Calculated properties

With collision-limit rate theory on PW6B95-D3(BJ)//ωB97X-D3(BJ), we obtain for the gas-phase ligand exchange TiCl4 + AlH3 → TiHCl3 + AlH2Cl (remark: not checked against measurements; no saddle was found, and the real rate may be far lower) a log10 k_∞ at 100 °C (upper limit, k_∞ in cm³ molecule⁻¹ s⁻¹) of -9.6, a log10 k_∞ at 200 °C (upper limit, k_∞ in cm³ molecule⁻¹ s⁻¹) of -9.5, a log10 k_∞ at 300 °C (upper limit, k_∞ in cm³ molecule⁻¹ s⁻¹) of -9.4 and a log10 k_∞ at 400 °C (upper limit, k_∞ in cm³ molecule⁻¹ s⁻¹) of -9.3.